Simulation summary

| Compound | Case | Method | Remark | Formation energy (against half a free O2 molecule) [eV] |
|---|---|---|---|---|
| β-Ga$_2$O$_3$ | point defect V$_\text{O}^{0}$ (on the site with bonds of Ga 1.84, Ga 1.84, Ga 1.94 Å), neutral charge state | HSE06 hybrid DFT | this method missed its lab check | 4.15 |